According to r2SCAN+rVV10, orthorhombic MoRhP [Pnma] has a net spin moment of 0.00 μ_B/atom.
According to r2SCAN meta-GGA, the triclinic Hf₁₄ZrTaO₃₂(010) surface [P1] has a surface energy of 1.59 J/m².
According to r2SCAN+rVV10, orthorhombic Ti₄Zn₃Al [Pmmm] has a mass density of 5.58 g/cm3, an energy relative to competing phases of -1 meV/atom, a cohesive energy Ec of 3.87 eV/atom and a total DOS at the Fermi energy of 0.45 per eV per atom.
At the r2SCAN meta-GGA level, hexagonal TaNi₇ [P6̄m2] shows a formation energy of -0.09 eV/atom.